Calculated properties

Within r²SCAN+U, RaSrCo₂O₆ (No. 38) is found to have a mean electron mass of 19.00 m_e.
Na₃La₂SmS₆ (No. 12) was studied in r²SCAN+rVV10, where its mean electron mass equals 0.62 m_e.